Formula; Case; Theory; Remark; Result
Si-for-Ru substitution at the Σ7 [-111] (321) symmetrical tilt GB of RuAl (CsCl prototype); with 3.0 solute atoms per square nanometre; r2SCAN + Landauer transport; "this method missed its lab check on pure metals' clean boundaries; the solute changed the boundary's structure; may not be converged"; "excess specific resistance relative to the clean boundary 0.66 fΩ m²; resistance-area product 1.78 fΩ m²; average electron reflection coefficient 70.8 %; Landauer conductance per unit area 0.3990 ×10¹⁵ S/m²"
the reaction MoCl5* → MoCl4* + Cl* on Mo(321); -; harmonic transition-state theory on r2SCAN+rVV10//rev-vdW-DF2; "the same calculation in rev-vdW-DF2 missed its lab check on barriers; the saddle has no imaginary mode on a rigid slab; it probably has a faster way to split; the saddle is mainly another motion than the bond's breaking; further bonds break past the saddle"; "log10 of the forward rate constant in s⁻¹ at 200 °C 12.5; log10 of the forward rate constant in s⁻¹ at 300 °C 12.5; log10 of the forward rate constant in s⁻¹ at 400 °C 12.5; log10 of the reverse rate constant in s⁻¹ at 300 °C, per site at unit coverages 0.7; base-10 logarithm of the reactive sticking coefficient at 300 °C 0.0"
amorphous HfO2 with 6.7 OH per nm², then modified (OH replaced by F: 0.8 per nm²); recoil ejection of HfF from the surface, 1.19 nm² cell, 0 K, one simulation of a 15.4 eV kick along the outward normal to the whole HfF unit, which is anchored by 6 Hf-O bonds and whose Hf sits 1.67 Å below the top atom; r2SCAN molecular dynamics; "may be off, as the trajectory didn't conserve energy well; the fragment may still share charge with the slab where its flight was stopped; a learned potential made the glass"; "highest force resisting detachment of HfF from the surface 6.94 eV/Å; Δz of HfF at F_max 2.64 Å; θ of ejected HfF(OH)4 (from the normal, on clearing the surface) 10 °; parallel kinetic energy E∥ of HfF(OH)4 on clearing the surface 0.09 eV; internal kinetic energy E_kin,int of HfF(OH)4 on clearing the surface 1.13 eV; substrate kinetic energy as HfF(OH)4 escapes from the surface 0.94 eV"
unsupported (001) nanosheet comprising 6 cationic layers of orthorhombic Pca21-Hf0.5Zr0.5O2; polar c axis, alternating Hf and Zr planes, 2 NH3 adsorbed on each surface per 26 Å² cell, surfaces labeled by the as-cut polarization; one-shot HSE06 on r2SCAN+rVV10 orbitals and geometries; "not checked against measurements; the film left that phase as it relaxed, and what it became depends on the search; sensitive to the arrangement of H; the k-mesh can miss a band edge"; "ionisation energy EI on the P+ side 4.50 eV; ionisation energy at the polarisation's negative face 5.67 eV"
gas-phase negative ion formation via e⁻ + CF2Br2 → CF2Br⁻ + Br; -; ωB97M-V//ωB97X-D3(BJ); not checked against measurements; thermodynamic threshold (T = 0 K) 0.38 eV
Mn(EtCp)2 adsorbed on hydroxylated α-Al2O3(0001), with 15.3 bridging OH per nm²; intact molecule, surface coverage 0.73 nm^-2; HSE06-D3//r2SCAN+rVV10; not checked against measurements; E_ads (negative for stable adsorption) -1.12 eV
diamond(111), with one H on each top C atom; "surface C atom (bonded to 4 C; 0.5 Å below the surface's top heavy atom; one of 16 alike)"; r2SCAN+rVV10; -; "smallest bonded C–C distance 1.53 Å; longest C–C bond 1.55 Å"
amorphous indium-zinc oxide (1:3 In:Zn); "O atom (bonded to 2 In and 2 Zn; 3.45 Å from the defect) at interstitial H (charge -1; as a hydroxyl; nearest metals Zn at 2.2 Å, In at 2.4 Å, Zn at 2.5 Å, In at 2.6 Å and Zn at 2.6 Å)"; HSE06 on r2SCAN geometries; "such values missed their lab check; a learned potential made the glass; it may ionize in a larger cell; metals trap two of the electrons, and in HSE06 such forms are almost never as stable as charge +1; includes a lasting rearrangement of the glass; the sign means little, as η is near 1"; NQCC C_Q for ¹⁷O -3.14 MHz
Hf in place of one Si atom 3.2 Å below the Si-terminated Mo3Si(110) surface; -; r2SCAN+rVV10 on rescaled rev-vdW-DF2 geometries; the same calculation in rev-vdW-DF2 missed its lab check on pure metals; E_sub (Hf replacing Si, solid Hf and Si as references) 1.94 eV
Ru(C2H5)Cp(CO)2 adsorbed on Ru(10-15); -; optB88-vdW//rev-vdW-DF2; the same calculation in rev-vdW-DF2 missed its lab check on binding energies; "harmonic ΔG_ads at 200 °C, 10 Pa -1.90 eV; harmonic ΔG_ads at 300 °C, 10 Pa -1.58 eV; harmonic ΔG_ads at 400 °C, 10 Pa -1.26 eV"
3-hexyne adsorbed on 4H-SiC(0001), with one OH on each top Si atom; intact molecule, surface coverage 1.02 nm^-2; rev-vdW-DF2//r2SCAN+rVV10; "not checked against measurements; an idealized termination"; E_ads (negative for stable adsorption) -0.46 eV
Cl2 on Si-CH3-terminated α-cristobalite SiO2(101) (4.9 Si-CH3 per nm²); intact molecule, surface coverage 0.61 nm^-2; r2SCAN+rVV10; "not checked against measurements; at best metastable, as a reacted form is lower in r2SCAN+rVV10"; E_ads (negative for stable adsorption) -0.28 eV
an isolated pair of neutral Nb and Cs atoms; lowest electronic state found, relative to the separate atoms; scalar-relativistic r2SCAN; not checked against measurements; "energy relative to the separated atoms at R = 0.35 Å 8588.1 eV; energy relative to the separated atoms at R = 0.4 Å 5908.4 eV; energy relative to the separated atoms at R = 0.45 Å 4252.8 eV; energy relative to the separated atoms at R = 0.5 Å 3164.3 eV; energy relative to the separated atoms at R = 0.6 Å 1819.9 eV; energy relative to the separated atoms at R = 0.7 Å 1060.0 eV"
Ti-substituted Pca2₁ Hf0.5Zr0.5O2, 6.25% of cation sites; film orientation (111), biaxial strain -3%, one Hf15Zr15Ti2O64 SQS, switching path: uniform, via Pbcm, oxygen through the cation planes; DFT-r2SCAN; "the same calculation in r2SCAN+rVV10 missed its lab check; real films switch at far lower fields"; "intrinsic coercive field from the maximum slope of the switching path, forward 14.6 MV/cm; intrinsic switching field from the maximum slope of the energy path, backward 13.7 MV/cm"
surface-bound Ti(N(CH3)2) on the silicon/titanium-terminated (0001) facet of Ti5Si3; -; rev-vdW-DF2; the program warned about an electronic state; "maximum C–N bond distance in the adsorbate 1.48 Å; intra-adsorbate C–H bond length 1.20 Å"
dissociation step *CNH2 → *NH2 + *C on the Al-terminated (110) facet of Al3Ti; -; RPBE//rev-vdW-DF2; not checked against measurements; energy of reaction with all species adsorbed separately -0.62 eV